Within r2SCAN, tetragonal Ga5 Rh1 Ti1 (space group P4/mmm) is found to have a spectral position of the reflectivity minimum of 450 nm and a reflectivity at the bottom of the spectral dip of 48 %.

YPd6Si4 (space group P-6m2) was studied in r2SCAN, where its spectral position of the reflectivity minimum equals 570 nm and its reflectivity at the bottom of the spectral dip equals 43 %.

Within r2SCAN, tetragonal Cr2 Er1 Si2 (space group I4/mmm) is found to have a spectral position of the reflectivity minimum of 460 nm and a reflectivity at the bottom of the spectral dip of 40 %.

Within r2SCAN, Sc5MgRu4 (space group P4/mmm) is found to have a spectral position of the reflectivity minimum of 420 nm and a reflectivity at the bottom of the spectral dip of 42 %.

Y2AgAu4Al3 (space group P-4m2) was studied in r2SCAN, where its spectral position of the reflectivity minimum equals 430 nm and its reflectivity at the bottom of the spectral dip equals 35 %.

Within r2SCAN, hexagonal Al3 Sr1 (space group P6_3/mmc) is found to have a spectral position of the reflectivity minimum of 520 nm and a reflectivity at the bottom of the spectral dip of 54 %.

Within r2SCAN, tetragonal Ba1 Cu4 S4 (space group I4/m) is found to have a spectral position of the reflectivity minimum of 640 nm and a reflectivity at the bottom of the spectral dip of 6 %.

Within r2SCAN, tetragonal Au2 Pt1 Zn1 (space group P4/mmm) is found to have a spectral position of the reflectivity minimum of 620 nm and a reflectivity at the bottom of the spectral dip of 59 %.

Within r2SCAN, rhombohedral Rh8 Sc1 Y3 (space group R3m) is found to have a spectral position of the reflectivity minimum of 530 nm and a reflectivity at the bottom of the spectral dip of 61 %.

Within r2SCAN, cubic Fe2 Ge1 Nb1 (space group Fm-3m) is found to have a spectral position of the reflectivity minimum of 520 nm and a reflectivity at the bottom of the spectral dip of 47 %.

Within r2SCAN, monoclinic Al3 Ca2 Rh2 (space group C2/m) is found to have a spectral position of the reflectivity minimum of 580 nm and a reflectivity at the bottom of the spectral dip of 46 %.

hexagonal Mn2 Te3 (space group P6_3/mcm) was studied in r2SCAN, where its spectral position of the reflectivity minimum equals 390 nm and its reflectivity at the bottom of the spectral dip equals 30 %.

Within r2SCAN, hexagonal Ni1 P2 Sc6 (space group P-62m) is found to have a spectral position of the reflectivity minimum of 560 nm and a reflectivity at the bottom of the spectral dip of 37 %.

tetragonal Cu1 Pd2 Zr3 (space group P4/mmm) was studied in r2SCAN, where its spectral position of the reflectivity minimum equals 410 nm and its reflectivity at the bottom of the spectral dip equals 28 %.

orthorhombic In2 Ni1 Sn4 Y2 (space group Cmmm) was studied in r2SCAN, where its spectral position of the reflectivity minimum equals 490 nm and its reflectivity at the bottom of the spectral dip equals 53 %.

hexagonal C2 Ga1 Se1 Ti4 (space group P-6m2) was studied in r2SCAN, where its spectral position of the reflectivity minimum equals 420 nm and its reflectivity at the bottom of the spectral dip equals 39 %.